DFT results

Within HSE06 hybrid DFT, the B interstitial in wurtzite BeO (in the q = +3 charge state) is found to have a 4th shortest B–O interatomic distance of 1.54 Å and a k_stretch(B–O) for the 4th nearest O of 4.9 eV/Å².